Q: What does ωB97M(2)//PBE0-D3(BJ) give for the gas-phase reaction TiCp2(OiPr)2 → TiCp2H(OiPr) + Me2CO (remark: not checked against measurements)?
A: The reaction enthalpy at 298 K is 124.7 kJ/mol.

Q: What does CCSD(T)//PBE0-D3(BJ) give for the gas-phase reaction Ca(NEt2)2 → CaH(NEt2) + EtN=CHMe (remark: not checked against measurements)?
A: The reaction enthalpy at 298 K is 161.6 kJ/mol.